First-principles data

With DFT-r2SCAN, we obtain for interstitial C at the asymmetric 61.9° grain boundary (1 -5 5)/(-7 -1 1) (Σ17) in fluorite CoSi2 (site ranked 56 of 107 from the most stable by a learned potential, 0.99 solute atoms per nm²) (remark: not checked against measurements; may depend on the cell's size) a segregation energy from its most stable site in bulk CoSi2 (negative if bound) of 0.42 eV.